DFT results

| Crystal | Space group | Case | Method | Remark | Atomic spin population (Voronoi partitioning) [electrons] |
|---|---|---|---|---|---|
| monoclinic zirconia | - | Nb_Zr–Sr_Zr pair, charge -2, spin 1/2, about C1 symmetry, nucleus: O with 1 Zr at 1.99 Å, 1 Nb at 2.01 Å and 1 Sr at 2.44 Å, 2.01 Å from the atom with the most spin | r²SCAN on HSE06 geometries | - | 0.036 |
| monoclinic hafnium oxide | - | Ba_Hf–Ta_Hf pair, charge -2, spin 1/2, about C1 symmetry, nucleus: Hf with 7 O at 2.05 to 2.25 Å, 3.49 Å from the atom with the most spin | DD-PBE0 on HSE06 geometries | - | 0.004 |
| 4H-silicon carbide | P6₃mc, No. 186 | Hg_Si, 4H polytype, charge +1, spin 3/2, on the hexagonal site of Si, about C3v symmetry, nucleus: Si with 4 C at 1.88 to 1.89 Å, 3.36 Å from the atom with the most spin, mean of 3 alike | r²SCAN on HSE06 geometries | - | -0.001 |
| diamond cubic silicon | - | Au_Si–Te_Si pair, charge 0, spin 1/2, about Cs symmetry, nucleus: Si with 4 Si at 2.34 to 2.36 Å, 5.77 Å from the atom with the most spin, mean of 2 alike | DD-PBE0 on HSE06 geometries | - | 0.015 |
| hafnon (hafnium silicate) | - | Al_Si–Ti_Hf pair, charge 0, spin 1/2, about Cs symmetry, nucleus: Al with 4 O at 1.70 to 1.83 Å, part of the defect, 1.83 Å from the atom with the most spin | r²SCAN on HSE06 geometries | - | -0.007 |
| A-lanthanum oxide | - | F_O–V_O pair, charge -1, spin 1, on the O site with 6 La at a mean 2.73 Å and the O site with 4 La at a mean 2.39 Å, about Cs symmetry, nucleus: La with 6 O at 2.38 to 2.85 Å, 3.68 Å from the atom with the most spin | PBEsol on HSE06 geometries | - | 0.146 |
| beta-gallium oxide | - | Rh_Ga, charge +1, spin 1/2, on the Ga site with 6 O at a mean 2.00 Å, about Cs symmetry, nucleus: Rh with 6 O at 1.93 to 2.03 Å, part of the defect and with the most spin | PBEsol on HSE06 geometries | - | 0.561 |
| wurtzite AlN | P63mc | Mo on Al's site, charge -1, spin 2, about C1 symmetry, nucleus: Al with 4 N at 1.86 to 1.91 Å, 3.13 Å from the atom with the most spin | r²SCAN on HSE06 geometries | - | 0.021 |
| zinc-blende InP | F-43m | S on P's site next to a vacancy of In, charge 0, spin 1, about Cs symmetry, nucleus: In with 4 P at 2.54 to 2.56 Å, 2.55 Å from the atom with the most spin, mean of 2 alike | DD-PBE0 on HSE06 geometries | the ground state is unsure | 0.004 |
| zinc-blende GaAs | F-43m | Au on Ga's site, charge 0, spin 1, about C3v symmetry, nucleus: As with 4 Ga at 2.45 to 2.47 Å, 6.19 Å from the atom with the most spin, mean of 6 alike | PBEsol on HSE06 geometries | the ground state is unsure; sensitive to the k-mesh | 0.041 |
| HfZrO4 | Pc | W on Hf's site next to a vacancy of Zr, polar orthorhombic phase, Hf and Zr in alternate (001) planes, charge -3, spin 1/2, about C1 symmetry, nucleus: Hf with 7 O at 1.98 to 2.36 Å, 3.74 Å from the atom with the most spin | r²SCAN on HSE06 geometries | - | 0.003 |
| diamond (carbon) | - | In_C, charge +1, spin 1, about C3v symmetry, nucleus: C with 4 C at 1.48 to 1.56 Å, 1.48 Å from the atom with the most spin, mean of 3 alike | r²SCAN on HSE06 geometries | - | 0.003 |